DFT results

- Na2PrErTe4 (P2/m): r²SCAN+rVV10 (remark: 4f levels left out) hull distance 7 meV atom⁻¹, mass density 5.62 g/cm3, heat of formation with spin-orbit effects included -1.543 eV/atom
- rubidium bismuth chromium oxide RbBiCr4O14 (P21/c): r²SCAN shifted to the HSE06 gap direct absorption onset at α = 1 μm⁻¹ 3.46 eV, computed onset–gap separation (E_onset − E_gap) 0.03 eV, direct absorption onset at α = 10 μm⁻¹ 3.52 eV, coefficient of direct absorption for 589 nm light 0.00 per μm, limiting efficiency of a 0.5-micrometre-thick solar cell based on the direct absorption spectrum 1.4 %
- cesium uranium fluoride Cs2UF6 (P-3m1): r²SCAN+U shifted to the HSE06 gap refractive index at 589 nm (E ⊥ c) 1.55, refractive index n in the crystallographic c direction at λ = 589 nm 1.52
- LaZn4Ga2 (Cmmm): r²SCAN G 42.9 GPa, E-modulus 109 GPa, Poisson's coefficient ν 0.27, mass density 7.12 g/cm3, bulk modulus under hydrostatic loading 80.7 GPa, elastic anisotropy index Aᵁ 0.59
- SrGa2Se2S2 (Cccm): r²SCAN+rVV10 ratio of bulk to shear moduli (K/G) 1.61, compressional wave velocity 4.10 km s⁻¹, vt 2.39 km s⁻¹, average sound velocity 2.65 km s⁻¹, θ_Debye 270 K, glass limit of κ_lat 0.58 W/(m K)
- intermetallic FeCoRh4Ga2 (P4/mmm): r²SCAN volume-specific absorption cross-section σ_abs/V of a small sphere in H₂O (400–700 nm) 11 μm²/μm³, volume-specific absorption cross-section σ_abs/V of a small sphere in H₂O (700–1350 nm) 3.6 μm²/μm³
- Co5Ir (P-62m): r²SCAN imaginary part of the interband dielectric function at 3 eV 20, imaginary part of the interband dielectric function at 5 eV 6.2
- terbium bromide TbBr3 (P63/mmc): HSE06 (remark: 4f levels left out) computed band gap Eg 3.6 eV
- calcium titanium arsenide CaTiAs2 (R-3m): r²SCAN unscreened Drude plasma energy 2.60 eV, lowest of the three principal unscreened plasma energies 2.20 eV, lowest-energy plasmon 17.00 eV, solar absorptance of an opaque sample 57 %, luminous transmittance of a 10 nm thick film 43 %, spectral extent of optical hyperbolicity 0.00 eV
- intermetallic MnFe3Ga2 (C2/c): r²SCAN V/N 13 Å3/atom
- intermetallic MgPd3Ag (C2/c): r²SCAN intensity reflection coefficient at 450 nm 53 %, intensity reflection coefficient at 550 nm 57 %, intensity reflection coefficient at 633 nm 60 %, intensity reflection coefficient at 650 nm 60 %
- intermetallic CeSn3 (Pm-3m): r²SCAN 5d orbital population per Ce atom (occupied states) 2.4, band center ε_5d − EF of occupied Ce states -3.01 eV, 4f orbital population per Ce atom (occupied states) 1.2, band center ε_4f − EF of occupied Ce states -0.45 eV, 5s orbital population per Sn atom (occupied states) 1.5, band center ε_5s − EF of occupied Sn states -7.11 eV
- RbH3Cl4 (R-3c): r²SCAN 4p orbital population per Rb atom (occupied states) 6.0, centre of gravity of the occupied Rb 4p states with respect to the top of the valence band -8.18 eV, 1s orbital population per H atom (occupied states) 0.4, centre of gravity of the occupied H 1s states with respect to the top of the valence band -4.47 eV, 3p orbital population per Cl atom (occupied states) 5.5, centre of gravity of the occupied Cl 3p states with respect to the top of the valence band -1.05 eV
- lithium gadolinium arsenide Li3GdAs2 (P-3m1): HSE06 computed direct gap Eg^dir 1.56 eV
- ZrRe2 (P63/mmc): r²SCAN heat of formation -0.4 eV/atom
- Mg3Ti2TaN6 (C2/m): r²SCAN unscreened Drude plasma energy 3.50 eV, lowest of the three principal unscreened plasma energies 2.69 eV, lowest-energy plasmon 1.29 eV, transparency window width above the plasmon energy 0.84 eV, solar absorptance of an opaque sample 66 %, luminous transmittance of a 10 nm thick film 69 %